With DFT (r2SCAN), we obtain for NiCrTiS4 (space group Imma) a density of 3.97 g/cm³, an energy above competing phases of 4 meV/atom, a cohesive energy of 4.64 eV/atom and a states at Fermi level of 0.12 per eV per atom.
Calculations on Ag5Te4 (space group I4/m) with r²SCAN+rVV10 yield a density of 8.14 g/cm³, an energy above competing phases of 60 meV/atom, a cohesive energy of 2.88 eV/atom and a states at Fermi level of 0.42 per eV per atom.
Calculations on Ca3SbP (space group Pm-3m) with r²SCAN+rVV10 yield a density of 2.95 g/cm³, an energy above competing phases of 123 meV/atom and a cohesive energy of 3.76 eV/atom.
Calculations on Lu2Co3Si5 (space group C2/c) with DFT (r2SCAN) yield a density of 7.87 g/cm³, an energy above competing phases of -6 meV/atom, a cohesive energy of 5.31 eV/atom and a states at Fermi level of 0.30 per eV per atom.